Calculated properties

crystal, symmetry, system, functional, ΔEf [eV per atom], experiment
Ga₄GeSiS₄, R3m, -, r2SCAN+D4, -0.59, -
CdGe₂S₄, I-4, -, r2SCAN+rVV10, -0.33, -
ScCa₂P₂F, P-3m1, -, DFT (r2SCAN), -2.03, -
Rh₃PrSi₂, Imma, -, r2SCAN+rVV10, -1.10, -
Te₃SeO₈, P2₁, -, HSE06+D3, -0.91, -
PtThSb, P4/nmm, -, DFT-PBE, -0.81, -
Cr₂AgLi₃O₈, P-4, NSP calculation, DFT (r2SCAN), -1.85, -
hexagonal SrLiPO₄, -, -, r2SCAN+rVV10, -2.94, -
CuZnSn3P5, C2, -, r2SCAN+rVV10, -0.17, -
AuSr₂NaO₄, P4/mmm, -, DFT (r2SCAN), -2.00, -
LuKRb₂F₆, P2₁/c, -, r2SCAN+rVV10, -3.60, -
Ag₄IBr₄Cl, Cm, -, r2SCAN+rVV10, -0.38, -
LiZnP, F-43m, -, DFT (r2SCAN), -0.52, -
SbI₃, C2/m, -, r2SCAN+rVV10, -0.35, "SbI3 (BiI3 type, R-3): formation enthalpy -100 kJ/mol"
RbBO₂, R-3m, -, DFT (r2SCAN), -2.26, "RbBO2 (R-3c): formation enthalpy -971 kJ/mol, or -2.516 eV/atom (298 K)"
Pb2IBr2Cl, Pmn21, -, r2SCAN+rVV10, -1.07, -
SiS₂, P2₁/c, -, vdW-DF-cx, -0.67, SiS2 (Ibam): formation enthalpy -250.6 kJ/mol (298 K)
ordered Hg₀.₅Cd₀.₅, P6/mmm, -, r2SCAN+rVV10, 0.04, "CdHg (β): formation enthalpy -8.7 kJ/mol (298 K, from liquid Hg)"
AsPSe₃, R3m, -, r2SCAN+rVV10, 0.00, -
AlHfBaP₃, Cmcm, -, r2SCAN+rVV10, -1.16, -
Pb₆HgCa, Fm-3m, -, DFT (r2SCAN), -0.17, -
PdSr₂Na₂, I4/mmm, -, DFT (r2SCAN), -0.23, -
NaGeBr₃, R-3, -, DFT (r2SCAN), -1.05, -
AlSrF₅, I4/m, -, DFT (r2SCAN), -4.05, -